Calculated properties

| Formula | Case | Functional | Remark | Result |
|---|---|---|---|---|
| bare Ru(0001) | reaction [C6H15O3Si]* + HfCp2Me2 → Me* + [C6H15O3Si]Hf(C5H5)2Me* (HfCp2Me2 = bis(cyclopentadienyl)dimethylhafnium) at a full inhibitor layer of trimethoxy(propyl)silane (bound by Si(nPr)(OMe)3 → SiC6H15O3* + ½ H2; 1.9 per nm²), 1.57 nm² cell, gas at 10 Pa | transition-state theory on r²SCAN+rVV10 | not checked against measurements; an unconfirmed saddle; with estimated vibrations | base-10 logarithm of the Arrhenius A factor for reaction from the adsorbed precursor state in s⁻¹ at 250 °C 10.6; log10 of the forward rate constant from the adsorbed state (s⁻¹) at 250 °C 0.3 |
| clean copper (111) surface | reaction Ru(tmm)(CO)3 → Ru(tmm)(CO)2* + CO* (Ru(tmm)(CO)3 = tricarbonyl(trimethylenemethane)ruthenium) at a full inhibitor layer of methanesulfonic acid (bound by MeSO3H → CH3SO3* + ½ H2; 5.4 per nm²), less one molecule per cell,, 1.48 nm² cell, gas at 10 Pa | transition-state theory on r²SCAN+rVV10 | not checked against measurements; from a constrained structure, not a true saddle; the inhibitors move aside, over an unknown barrier; the reference layer relaxed to a lower form; with estimated vibrations | base-10 logarithm of the Arrhenius A factor for reaction from the adsorbed precursor state in s⁻¹ at 250 °C 12.6; log10 of the forward rate constant from the adsorbed state (s⁻¹) at 250 °C -5.6 |
| amorphous HfO2 with 6.7 OH per nm², carrying the product of Ru(tmm)(CO)3 → Ru(tmm)(CO)2* + CO | reaction Ru(tmm)(CO)2* + H2 → RuH(CO)2(tmm·H)* (and then RuC6H8O2 leaves to the gas), 1.19 nm² cell, gas at 10 Pa | transition-state theory on r²SCAN+rVV10 | not checked against measurements; one patch of a glass that a learned potential made | base-10 logarithm of the Arrhenius A factor for reaction from the adsorbed precursor state in s⁻¹ at 250 °C 12.0; log10 of the forward rate constant from the adsorbed state (s⁻¹) at 250 °C 4.8 |
| clean TiN(100) | reaction [C5H4N]* + MoO2Cl2 → Cl* + [C5H4N]MoO2Cl* at a full inhibitor layer of pyridine (bound by pyridine → C5H4N* + ½ H2; 4.5 per nm²), 1.78 nm² cell, gas at 10 Pa | transition-state theory on r²SCAN+rVV10 | not checked against measurements; from a constrained structure, not a true saddle; the adsorbed precursor is ionized, so this holds only at about one per cell; the top may be a constrained point on the way into the layer; with estimated vibrations | base-10 logarithm of the Arrhenius A factor for reaction from the adsorbed precursor state in s⁻¹ at 400 °C 10.5; log10 of the forward rate constant from the adsorbed state (s⁻¹) at 400 °C -4.8 |
| bare W(110) | reaction [C4H9S]* + Mo(MeCp)(CO)2(NO) → MeCp* + [C4H9S]Mo(CO)2(NO) (Mo(MeCp)(CO)2(NO) = dicarbonyl(methylcyclopentadienyl)(nitrosyl)molybdenum) at a full inhibitor layer of butanethiol (bound by BuSH → C4H9S* + ½ H2; 6.1 per nm²), less one molecule per cell,, 1.48 nm² cell, gas at 10 Pa | transition-state theory on r²SCAN+rVV10 | not checked against measurements; from a constrained structure, not a true saddle; the reference layer relaxed to a lower form; with estimated vibrations | base-10 logarithm of the Arrhenius A factor for reaction from the adsorbed precursor state in s⁻¹ at 250 °C 8.9; log10 of the forward rate constant from the adsorbed state (s⁻¹) at 250 °C -18.7 |